Hf$_2$Zr$_3$Al intermetallic (No. 155), Ta-on-Hf substitution, on 1 of 8 sublattice sites by GGA-PBEsol → unit-cell edge length a 5.411 Å, cell length c 14.80 Å, mean distance between the dopant and its 12 nearest neighbours 3.077 Å, ΔV$_{atom}$/V$_{atom}$ -0.918 %
rhenium molybdenum oxide (ReMoO$_6$) (No. 99), vanadium-on-Mo substitution, on 1 of 4 sublattice sites by GGA-PBEsol → unit-cell edge length a 5.290 Å, cell length c 3.836 Å, mean distance between the dopant and its 6 nearest neighbours 1.887 Å, ΔV$_{atom}$/V$_{atom}$ -0.664 %